First-principles data

Within harmonic transition-state theory on optB88-vdW//rev-vdW-DF2, the reaction Ru(dmbd)(CO)3* → Ru(CO)3* + dmbd* on Ru(0001) precovered with 7.5 H per nm² (1.59 nm² cell, dmbd: 2,3-dimethylbutadiene) (remark: the same calculation in rev-vdW-DF2 missed its lab check on clean surfaces' barriers; DFT didn't follow the whole path; may be too fast, as any rise to the separated fragments isn't counted) is found to have a base-10 logarithm of the reaction probability per incident gas molecule at 300 °C, if not blocked by the layer of 0.0.